Computed values

Task: estimate the r2SCAN+rVV10 result for the reaction SiMe(NMe2)3 → C7H20N3Si* + H* (by C-H scission; SiMe(NMe2)3 = tris(dimethylamino)(methyl)silane) on clean W(110) (slab cell with a surface area of 1.13 nm²).
Answer: C-H distance at the transition state (a bond that the reaction breaks) 1.36 Å and lower bound on the transition state's imaginary frequency 908 cm-1

Task: estimate the r2SCAN+rVV10 result for the reaction SiMe3(NHSiMe3) → C6H18NSi2* + H* (by C-H scission; SiMe3(NHSiMe3) = hexamethyldisilazane) on clean Cu(111) (slab cell with a surface area of 0.88 nm²) (remark: crowded by its periodic images).
Answer: C-H distance at the transition state (a bond that the reaction breaks) 1.76 Å, lower bound on the transition state's imaginary frequency 912 cm-1 and zero-point correction to the transition-state energy (relative to the separated reactants) -0.21 eV

Q: What does r2SCAN+rVV10 give for the reaction BuSH → C4H9S* + H* (by C-H scission; BuSH = butanethiol) on bare Mo(110) (1.12 nm² cell)?
A: The C-H distance at the transition state (a bond that the reaction breaks) is 1.44 Å and the lower bound on the transition state's imaginary frequency is 1048 cm-1.

Q: What does r2SCAN+rVV10 give for the reaction SiMe2(C2H4CF3)(NMe2) → C7H15F3NSi* + H* (by C-H scission; SiMe2(C2H4CF3)(NMe2) = (dimethylamino)dimethyl(3,3,3-trifluoropropyl)silane) on bare Ru(0001) (1.01 nm² cell) (remark: crowded by its periodic images)?
A: The C-H distance at the transition state (a bond that the reaction breaks) is 1.44 Å, the lower bound on the transition state's imaginary frequency is 875 cm-1 and the zero-point correction to the transition-state energy (relative to the separated reactants) is -0.17 eV.